Simulation summary

With DFT-r2SCAN, we obtain for tetragonal Hf2FeIr2CuGa2 (P-4m2) a NN Fe–Ga separation of 2.68 Å, a NN Ir–Ga separation of 2.68 Å, a NN Hf–Fe separation of 2.69 Å, a NN Hf–Ir separation of 2.69 Å and a NN Hf–Cu separation of 2.71 Å.
Calculations on monoclinic BaZnSn2S6 (C2/c) with r²SCAN+rVV10 yield a NN Zn–S separation of 2.32 Å, a NN Sn–S separation of 2.38 Å and a NN Ba–S separation of 3.16 Å.